Computed values

| formula | symmetry | theory | calculated band gap [eV] |
|---|---|---|---|
| Li2SiS3 | Cc | HSE06 | 4.35 |